crystal & system & method & remark & result \\
\hline
hydroxylated α-Al2O3(0001), with 15.3 bridging OH per nm² & reaction O-H* + AlMeCl2 → O-AlCl2* + CH4 (first ligand exchange), 1.37 nm² cell & HSE06-D3(BJ)//r2SCAN+rVV10 & r2SCAN+rVV10 missed its lab check on barriers & activation barrier (from the adsorbed state) 0.84 eV; transition-state energy (relative to the separated reactants) -1.74 eV; reverse barrier (from the adsorbed products) 1.71 eV \\
hydroxyl-covered monoclinic ZrO2(-111) with 4.5 bridged OH groups per nm² & band of the symmetric Mo-O stretch of O bonded to Mo and Zr (one mode per cell) at the reacting site after the step O-H* + MoO2Cl2 → O-MoO2Cl* + HCl, simulation cell of 1.3 nm² & r2SCAN+rVV10 & not checked against measurements; the product may have lower forms & infrared intensity (per cell, field normal to the surface) 60 km/mol \\